First-principles data

We ran PBEsol on the (100) surface of AcHO2 in P21/m (13.0 Å film) and found that its ionisation energy is 4.47 eV. When a hexagonal ordered In<sub>1.5</sub>Al<sub>0.5</sub>O<sub>3</sub>(11-20) slab in P-6m2, hexagonal (5.1 Å film) is calculated with HSE06, the ionisation energy is 6.72 eV. When a neutral Cl vacancy (4-fold site) in a sheet of LiZnCl3 (40-atom cell) is calculated with HISS (remark: doubtful), the ionisation energy is 5.60 eV. When a tetragonal ordered Ga<sub>0.8</sub>Al<sub>0.2</sub>P<sub>0.8</sub>As<sub>0.2</sub>(100) slab in I-4m2, tetragonal (7.8 Å film) is calculated with r2SCAN+D3(BJ), the ionisation energy is 5.53 eV. When the (100) surface of Mg3Hf2TiN6 in C2/m (6.6 Å film) is calculated with HSEsol, the ionisation energy is 4.43 eV. We ran PBEsol on an orthorhombic Pb<sub>2</sub>S<sub>3</sub>Sn(001) slab in Immm, orthorhombic (12.4 Å film) and found that its ionisation energy is 3.98 eV. When a trigonal Cl<sub>6</sub>GeScTl(11-20) slab in P312, trigonal (10.0 Å film) is calculated with PBEsol, the ionisation energy is 6.59 eV. When the (100) surface of Zr2TiO6 in P42/mnm (7.1 Å film) is calculated with PBEsol, the ionisation energy is 7.50 eV. When a sheet of monoclinic S<sub>2</sub>Te in C2, monoclinic (4 layers) is calculated with LDA, the ionisation energy is 5.68 eV. We ran HSE06 on a sheet of monoclinic Cl<sub>2</sub>HgO<sub>2</sub>Pb<sub>2</sub> in C2/m, monoclinic (1 layer) and found that its ionisation energy is 6.73 eV. We ran LDA on a trigonal AgInSe<sub>2</sub>(11-20) slab in P3m1, trigonal (6.4 Å film) and found that its ionisation energy is 5.46 eV. We ran PBEsol on a trigonal Br<sub>6</sub>CdCsSc(11-20) slab in P312, trigonal (3.5 Å film) and found that its ionisation energy is 6.41 eV. We ran r2SCAN+D4 on a rhombohedral CuInO<sub>3</sub>(11-20) slab in R3m, rhombohedral (8.5 Å film) (remark: doubtful: the cells may differ in a second way, such as a distortion that only some of them made, so their differences needn't come from the stated change) and found that its ionisation energy is 6.01 eV. We ran LAK on an orthorhombic CoPTe(010) slab in Pca2<sub>1</sub>, orthorhombic (11.6 Å film) and found that its ionisation energy is 5.07 eV. When a monoclinic Au<sub>2</sub>K<sub>2</sub>Te<sub>4</sub>Th(010) slab in C2/m, monoclinic (9.1 Å film) is calculated with HSEsol, the ionisation energy is 4.75 eV. When a trigonal ordered BaCd<sub>0.5</sub>Zn<sub>0.5</sub>OS(11-20) slab in P3m1, trigonal (4.1 Å film) is calculated with PBEsol+D3(BJ), the ionisation energy is 4.06 eV. When the (110) facet of CoKRb2H6 in Fm-3m, No. 225 (slab thickness = 5.9 Å) is calculated with HSE06, the ionisation energy is 4.01 eV. When a monoclinic As<sub>2</sub>Cs<sub>2</sub>Ga<sub>2</sub>O(110) slab in C2/m, monoclinic (11.4 Å film) is calculated with LDA, the ionisation energy is 3.04 eV. We ran LAK on the (001) surface of Na2AgCl3 in I4/mmm (8.3 Å film) and found that its ionisation energy is 5.26 eV. We ran HISS on neutral sulfur on the gallium site (S<sub>Ga</sub>) (next to 1 Ga, 2 S and 1 Se) in a sheet of ordered GaSe<sub>0.5</sub>S<sub>0.5</sub> (32-atom cell) (remark: doubtful) and found that its ionisation energy is 6.62 eV. When a sheet of Sb2OSSe in C2/m (1 layer) is calculated with r2SCAN+D3(BJ), the ionisation energy is 5.37 eV. We ran LDA on a CaC2-type BaO<sub>2</sub>(100) slab (3.8 Å film) and found that its ionisation energy is 3.90 eV. We ran EV93 on a sheet of monoclinic CaO<sub>4</sub>Sb<sub>2</sub> in C2/m, monoclinic (1 layer) and found that its ionisation energy is 4.65 eV. We ran rVV10 on a sheet of tetragonal BiI<sub>2</sub>O<sub>2</sub>Y in P4mm, tetragonal (1 layer) (remark: doubtful) and found that its ionisation energy is 6.28 eV. We ran r2SCAN on a rhombohedral BaGdO<sub>3</sub>(10-10) slab in R-3c, rhombohedral (3.6 Å film) (remark: doubtful: the cells may differ in a second way, such as a distortion that only some of them made, so their differences needn't come from the stated change) and found that its ionisation energy is 4.09 eV. We ran r2SCAN+D3(BJ) on a sheet of rhombohedral FGaS in R3m, rhombohedral (2 layers) (remark: doubtful) and found that its ionisation energy is 4.12 eV. When a sheet of Bi<sub>2</sub>SbScSe<sub>6</sub> is calculated with HISS (remark: doubtful), the ionisation energy is 6.34 eV. When a monoclinic ordered PbSe<sub>0.5</sub>Te<sub>0.5</sub>(010) slab in C2/m, monoclinic (11.1 Å film) is calculated with HSE06, the ionisation energy is 4.79 eV. We ran PBEsol+SOC on the (11-20) surface of Nd2O2S in P-3m1 (3.9 Å film) and found that its ionisation energy is 3.40 eV. When the (101) surface of Cs2SnBr4I2 in I4/mmm (12.8 Å film) is calculated with PBEsol, the ionisation energy is 5.89 eV. When the (010) surface of NaMn3O6 in C2/m (12.6 Å film) is calculated with r2SCAN+rVV10, the ionisation energy is 4.25 eV. We ran r2SCAN+D4 on the (010) surface of InAl2As3 in Cc (12.3 Å film) and found that its ionisation energy is 5.42 eV.